Simulation summary

r2SCAN+rVV10 with HSE06 band edges run on Fm-3m BaO(100) on Pm-3m CsPbCl3(100) finished: VBO (BaO − CsPbCl3) = -1.57 eV, CBO (BaO − CsPbCl3) = 0.104 eV
r2SCAN with HSE06 band edges run on MoN on In2AsP(001) (remark: this method failed a lab check: a barrier's change between two contacts on one III–V crystal; this method failed a lab check: a barrier's change between two nitrides or other such compounds on Si or Ge) finished: Φ_Bn = -0.100 eV, Φ_Bp = 0.851 eV
r2SCAN+rVV10 run on orthorhombic Y4C5(110)/cubic BaO(100) finished: shortest nearest-neighbor distance across the interface = 2.22 angstrom, interface dipole barrier = 2.85 eV
r2SCAN+rVV10 with HSE06 band edges run on tetragonal ZnF2(100)/tetragonal SnO2(110) junction, coincidence cell 4 finished: VBO (ZnF2 − SnO2) = -1.00 eV, CBO (ZnF2 − SnO2) = 2.30 eV